Computed values

Crystal, Symmetry, Theory, Remark, "Energy of mixing ΔE_mix (reference states: Al2AsSb and Al2PSb, both in space group R-3m) [meV per atom]"
Al8As3PSb4, R-3m, SCAN+rVV10, doubtful: it includes the strain energy of another functional's geometry, 2.864